Calculated properties

Pb2GeS4 in P21/c by r²SCAN+rVV10 => ⟨q_Bader⟩(Pb) 1.12 e, ⟨q_Bader⟩(Ge) 1.42 e, ⟨q_Bader⟩(S) -0.91 e
Nb2Ru5AlSi2 in P4/mbm, no. 127 by r²SCAN => magnitude of the Al quadrupole coupling constant 2.11 MHz, maximum aluminum nuclear quadrupole resonance (NQR) frequency 0.633 MHz, EFG V_zz (Si) 0.65 ×10²¹ V/m², η of the EFG at Si 0.63